DFT results

polar orthorhombic (Pca21) ZrO$_{2}$ with Eu on 6.25% of the cation sites and compensating vacancies on 1.56% of the O sites, cell relaxed to zero stress, single Zr$_{30}$Eu$_{2}$O$_{63}$ SQS, all units switched together through Pbcm, oxygen penetrating the cation planes by LDA (remark: not checked against measurements) -> barrier height for polarization switching 144.5 meV per formula unit, end-point energy difference of the switching path (final minus initial) at fixed dopant arrangement 16.8 meV per formula unit, P$_{s}$ = ΔP/2 along the c axis 68.5 μC cm⁻²
the reaction MoO2I2* → MoOI2* + O* on Mo(321) precovered with 5.4 I per nm², 1.11 nm² cell by harmonic transition-state theory on optB88-vdW//rev-vdW-DF2 (remark: the same calculation in rev-vdW-DF2 missed its lab check on clean surfaces' barriers; the barrier may be far too high, as the path may not begin at the reactant's lowest pose; may be too fast, as any rise to the separated fragments isn't counted) -> log10 of the probability of reaction per impinging gas molecule at 300 °C, provided the layer does not block it 0.0
near-interface V_P at the Al$_{2}$O$_{3}$/InP(001) interface, In-terminated, 1.9 Å into the InP from interface 2, the lower cation-terminated (001) face of InP against Al2O3, at a site bonded to 4 In, Fermi level at the VBM of InP, against black P by r2SCAN (remark: one site in one model; the defect moves or rebonds away from this site; includes a wider rearrangement of the stack; not checked against measurements) -> E$_{form}$(q = +3) -1.11 eV, E$_{form}$(q = +2) -0.29 eV, E$_{form}$(q = +1) 0.32 eV
a-In–Ga–Zn–O with cation ratio In:Ga:Zn = 5:1:6, O atom (bonded to 1 Ga and 3 Zn; 2.90 Å from the defect) at an O vacancy holding one H (charge +1; as H on metal; the missing O was bonded to 2 In and 1 Ga; nearest metals Ga at 1.8 Å, In at 2.5 Å, In at 2.5 Å, Zn at 3.2 Å and In at 3.6 Å) by HSE06 on r2SCAN geometries (remark: such values missed their lab check; a learned potential made the glass) -> ¹⁷O C_Q 1.87 MHz
SiO2 on 4H-SiC(11-20), Si atom (bonded to 2 O at 1.62 to 1.79 Å and 2 C at 1.82 to 1.83 Å; 1.7 Å from the defect's centre; 0.8 Å into the 4H-SiC from the interface) at a C vacancy (charge +2; 0.8 Å into the 4H-SiC from the interface) in a stack by r2SCAN ΔSCF on HSE06 geometries (remark: atoms' shifts narrowly missed their lab check; one small model of the interface; atoms move off their sites; the frozen core made Si's shifts 12% too large in test molecules) -> E$_{B}$(Si 2p, with defect) − E$_{B}$(Si 2p, same atom without defect) 2.43 eV
Co(tmeda)Cl2 adsorbed on Si-terminated CoSi2(111) precovered with 6.1 Co per nm², 1.49 nm² cell, tmeda: tetramethylethylenediamine by rev-vdW-DF2 (remark: this method missed its lab check on clean surfaces; an adsorbed state may be short-lived) -> chemisorption or physisorption energy (negative if bound) -2.59 eV
amorphous InGaZnO$_{4}$ with 6.9 OH/nm², band of the bend of OH bonded to Ga and In (the highest in wavenumber of 3 such; one mode per cell) at the reacting site before the step O-H* + AlMe3 → O-AlMe2* + CH4, 1.2 nm² surface cell by rev-vdW-DF2 (remark: such values missed their lab check in r2SCAN+rVV10; one small patch, and a learned potential made the glass) -> ν̃_harm 1042 cm⁻¹
dissociation of adsorbed C$_{2}$H$_{2}$ into 2 adsorbed CH on the Si-terminated Mo$_{3}$Si(110) surface precovered with 17.7 Si per nm², supercell area of 1.35 nm² by harmonic transition-state theory on r2SCAN+rVV10//rev-vdW-DF2 (remark: the same calculation in rev-vdW-DF2 missed its lab check on clean surfaces' barriers; the surface itself rearranges; the search may have missed a lower arrangement of the layer; the barrier may be too low, as DFT didn't follow the whole path) -> log10(k$_{f}$/s⁻¹) at 200 °C -1.3, log10(k$_{f}$/s⁻¹) at 300 °C 1.2, log10(k$_{f}$/s⁻¹) at 400 °C 3.0, log10 of the reactive sticking coefficient at 300 °C 0.0
bare, unpassivated (100) TiN, C atom (bonded to H, 2 C and Mg; one of 6 alike) of intact adsorbed MgCp2, coverage = 0.86/nm2 by r2SCAN+rVV10 (remark: partly dissociated, with a bond stretched by over 18%) -> interatomic distance between bonded C and H atoms 1.08 Å, min. C-C bond distance 1.41 Å, maximum C–C bond length 1.42 Å, interatomic distance between bonded C and Mg atoms 2.39 Å, z − z(top heavy atom of the adsorbate-free surface) 4.0 Å
monoclinic hafnium(IV) oxide in P2$_{1}$/c, iridium interstitial (Ir$_{i}$), charge +2, spin 1/2, about Ci symmetry, nucleus: Hf with 7 O at 2.02 to 2.29 Å, 4.73 Å from the atom with the most spin, mean of 2 alike by DD-PBE0 on HSE06 geometries -> local spin population from Voronoi analysis 0.007 electrons
organosilica glass (SiCOH) with equimolar CH3 and Si (model composition Si$_{22}$C$_{22}$O$_{33}$H$_{66}$), reaction Si-CH3 + CH3OH → Si-OCH3 + CH4 of one molecule with one Si-CH3 bond, product state for one representative 1.84 Å Si–C bond, attacked Si initially coordinated by 3 O and 1 C, leaving C by 3 H and 1 Si at 110°, 111° and 112° to that bond by r2SCAN+rVV10 (remark: the glass is a bond-switching model) -> Bader charge on the attacked Si atom 3.26 e, net atomic charge of the molecule's O from Bader analysis -1.39 e
ZB gallium monoarsenide, interstitial germanium diffusion, path: the lowest for long-range travel, charge 0 by HSE06 (remark: the same calculation in r2SCAN missed its lab check) -> minimum eigenvalue of ΔP$_{ij}$ = P$_{ij}$(saddle) − ⟨P$_{ij}$(ground state)⟩, averaged over orientations, P being the elastic dipole tensor (positive for expansion) -3.2 eV, second-largest eigenvalue of the migration dipole tensor P$_{sad}$ − ⟨P$_{gs}$⟩, ground state averaged over its orientations, positive sign for dilation -1.2 eV, largest principal value of the saddle-point elastic dipole tensor relative to the orientationally averaged ground-state dipole tensor (positive for lattice expansion) -0.8 eV